| Compound | Symmetry | System | Theory | Remark | Result |
|---|---|---|---|---|---|
| BiAgP₂S₆ | P-1 | sulfur monovacancy (VS), 2i site, fractional coordinates 0.18, 0.82, 0.08, growth regime where this defect forms most readily | r2SCAN+rVV10 with HSE06 band edges | further charges may be stable | formation energy with Fermi level at valence band top (charge +2) -0.10 eV; formation energy with Fermi level at valence band top (charge 0) 0.87 eV; formation energy with Fermi level at valence band top (charge -1) 2.64 eV; formation energy with Fermi level at valence band top (charge -2) 4.05 eV |
| wurtzite ZnO | P63mc | Al on Zn's site next to a vacancy of O | r2SCAN | - | transition level above valence band (+3/+1) 0.65 eV |
| CH₁₀AlFN₂O₆P₂ | Cmcm | carbon monovacancy (VC) | r2SCAN+rVV10 with HSE06 band edges | further charges may be stable | emission width at 300 K (electron capture at charge +2) 0.99 eV |
| NbTbBa₂O₆ | I4/m | (1 1 0) facet, terminated by O over 2 Ba, from the bulk band edges | r2SCAN | 4f levels left out | ionization energy 4.17 eV |
| neodymium oxide chloride (NdOCl) | P4/nmm | magnesium substitutional on neodymium (MgNd) | r2SCAN with HSE06 band edges | further charges may be stable | emission width at 300 K (electron capture at charge 0) 0.64 eV |
| InGaZnO4 | P2/m | vacancy of Zn next to a vacancy of Zn, an ordered alloy | PBE0 | v_Zn–v_Zn(-4) may not be converged; v_Zn–v_Zn can rearrange into a lower defect | transition level above valence band (-3/-4) 2.64 eV |
| MnN | F-43m | (100) surface, ending in half a plane of N over Mn | r2SCAN | - | work function 5.16 eV |
| CaₓSr₁₋ₓO (x = 0.369) | Fm-3m | randomly mixed alloy | r2SCAN | - | energy of formation -3.04 eV/atom |
| V₄O₃F₉ | C2 | (0 0 1) facet, terminated by half a layer of O over F, from the bulk band edges | r2SCAN+U | - | electron affinity 6.57 eV |
| Ge₃SeS₂ | P2₁/m | - | r2SCAN+rVV10 with HSE06 band edges | - | p type limit above valence band -0.48 eV; n type limit below conduction band 0.71 eV |
| Rh₂SrF₁₁ | I4/mcm | (1 1 0) facet, terminated by 4 F over Rh₂F₄, from the bulk band edges | r2SCAN | - | electron affinity 8.83 eV |
| CmSi2 | I41/amd | (112) surface, ending in Si over Cm | r2SCAN | - | work function 4.04 eV |
| Mg3N2 | R-3c | (0001) surface, ending in N over 3 Mg, from the bulk band edges | HSE06 | - | ionization energy 5.72 eV |
| zircon-type scandium orthovanadate | I4₁/amd | vanadium monovacancy (v_V), in the growth limit that most favours this defect | r2SCAN with HSE06 band edges | further charges may be stable | formation energy with Fermi level at valence band top (charge -3) 14.75 eV; formation energy with Fermi level at valence band top (charge -4) 18.30 eV; formation energy with Fermi level at valence band top (charge -5) 21.37 eV |
| mullite-type Fe₄Bi₂O₉ | - | neutral bismuth monovacancy (VBi), Bi-rich limit | r2SCAN+U | - | change of net moment 1 μB |
| c-diindium trioxide | - | defect pair of an oxygen monovacancy and a nitrogen substitutional on oxygen (VO–NO) | HSE06 | the host may rearrange around N_O–v_O(+4) | net spin moment (charge +4) 1 μB |
| C₁₀H₈Br₄CdN₂ | P2₁/c | (1 1 -2) facet, terminated by H (out of C₅H₄Br) over CH (out of C₃NH₂), CBr (out of CdC₄H₂Br₂), C (out of C₃NH₂), C₂H (out of C₅H₄Br), N, HBr (out of HBr₂) and Cd, from the bulk band edges | r2SCAN+rVV10 | - | electron affinity 3.05 eV |
| SrPtIn | Pnma | dilute S solute | r2SCAN | it replaces Pt; with a chemical potential of -1.48 eV for the replaced atom | heat of solution from its element -2.31 eV |
| AlYF₆ | Fm-3m | fluorine monovacancy (VF) | DD-RSH-CAM | further charges may be stable | transition level above valence band (+1/0) 10.82 eV; transition level below conduction band (+1/0) 3.64 eV; transition level above valence band (0/-1) 11.97 eV; transition level below conduction band (0/-1) 2.49 eV |
| magnesium selenite (MgSeO₃) | Pnma | iron substitutional on magnesium (FeMg) | r2SCAN with HSE06 band edges | - | emission width at 300 K (electron capture at charge +1) 0.60 eV |
| HgCu₂SiSe₂S₂ | Fmm2 | sulfur monovacancy (VS) | r2SCAN with HSE06 band edges | - | transition level above valence band (+2/0) 0.17 eV; transition level below conduction band (+2/0) 1.15 eV |
| ordered Mg₀.₅Hg₀.₂₅Cd₀.₂₅Se | I-42m | (1 0 1) facet, terminated by half a layer of Se over Hg, from the bulk band edges | r2SCAN+rVV10 | - | electron affinity 5.11 eV |
| ordered ZnTe₀.₂₅Se₀.₇₅ | R3m | tellurium monovacancy (VTe), in the growth limit that most favours this defect | r2SCAN+rVV10 with HSE06 band edges | - | formation energy with Fermi level in mid gap 1.22 eV |
| L12 Rh₃Ta | - | (1 0 0) facet, terminated by half a layer of Rh over TaRh | r2SCAN | - | tensile surface stress averaged over directions 2.1 N/m |